DFT results

| Compound | Space group | System | Theory | Remark | Binding energy of the complex (W$_\text{Hf}$′′′′ + V$_\text{Zr}$′′′′ -> (W$_\text{Hf}$-V$_\text{Zr}$)′′′′′′′′, positive means attraction) [eV] |
|---|---|---|---|---|---|
| HfZrO4 | Pc | W on Hf's site next to a vacancy of Zr, an ordered alloy | r2SCAN | some electrons of W_Hf–v_Zr(-8) may be the host's own; W_Hf–v_Zr(-8) may not be converged; the host may rearrange around W_Hf–v_Zr(-8); some electrons of W_Hf(-4) may be the host's own; v_Zr can rearrange into a lower defect; a level of W_Hf–v_Zr may be missing | -1.33 |